{"compound": "ZnMoCl6", "space_group": "R-3", "method": "r²SCAN", "ΔE_f [eV per atom]": -1.12}
{"compound": "Cu2HPTe4", "space_group": "P1", "method": "LDA", "remark": "doubtful", "ΔE_f [eV per atom]": 0.18}
{"compound": "HfNi7", "space_group": "P-6m2", "method": "rVV10", "remark": "doubtful: it includes the strain energy of another functional's geometry", "ΔE_f [eV per atom]": -0.15}
{"compound": "CoPt2Ni", "space_group": "P4/mmm", "method": "r²SCAN", "ΔE_f [eV per atom]": -0.13}
{"compound": "BaZn2Si", "space_group": "Cmcm", "method": "BEEF-vdW", "ΔE_f [eV per atom]": -0.22}
{"compound": "PbPtF6", "space_group": "R-3m", "method": "GGA-PBEsol", "ΔE_f [eV per atom]": -1.77}
{"compound": "Bi2Si2O7", "space_group": "Fd-3m", "method": "GGA-PBEsol", "ΔE_f [eV per atom]": -1.92}
{"compound": "Cu2InGaS4", "space_group": "I-42m", "method": "LDA", "remark": "doubtful: it includes the strain energy of another functional's geometry", "ΔE_f [eV per atom]": -0.62}